First-principles data

## YGe [Pnma, #62]
r2SCAN results
magnetization M: 0.00 Bohr magnetons per atom

## CeHf6N9 [R-3]
PBEsol results
remark: the magnetic order is undecided
magnetization M: 0.00 Bohr magnetons per atom